With GGA-PBEsol, we obtain for Sr3Ca3As4P2 (P-62m) an average volume per atom of 27 Å³ per atom.

With r²SCAN, we obtain for PdSrSb (P6_3/mmc) an average volume per atom of 27 Å³ per atom.

With r²SCAN, we obtain for Cd2Cu2Ba2S5 (C2/m) (uniaxial [001] strain of -1%) an average volume per atom of 23 Å³ per atom.

With r²SCAN, we obtain for HfTi2Os3Al6 (Imm2) an average volume per atom of 15 Å³ per atom.

Calculations on Ge4S7O (P1) with r²SCAN yield an average volume per atom of 23 Å³ per atom.

Calculations on ZnAl2SeTe3 (P1) with r²SCAN+SOC yield an average volume per atom of 29 Å³ per atom.

With HSE, we obtain for Co2ZrP2 (P-3m1) (4.5 GPa) an average volume per atom of 13 Å³ per atom.

Calculations on AlRuNb (P-6m2) with WC yield an average volume per atom of 15 Å³ per atom.

With PET-OMAD-S (machine-learned potential), we obtain for PbSi7 (R3) an average volume per atom of 20 Å³ per atom.

Calculations on InKSi (P-6m2) with GAM yield an average volume per atom of 33 Å³ per atom.

Calculations on InPS2Se2 (C2) with DFT-LDA yield an average volume per atom of 24 Å³ per atom.

Calculations on MgLa2SiO6 (I4/m) (-1.2% biaxial strain in the (001) plane) with MACE-MPA-0 (machine-learned potential) yield an average volume per atom of 11 Å³ per atom.